Hf₂Zr₄FeSn₂ [Amm2] was studied in MACE-MPA-0 (machine-learned potential) (remark: doubtful: it relaxed to a cell whose proportions differ from the given one's by over 8%), where its bulk elastic modulus equals 106 GPa.
PdNi₆Au₃Sn₂ [P3̄m1] was studied in SevenNet-0 (machine-learned potential), where its V/N equals 15 Å³ per atom.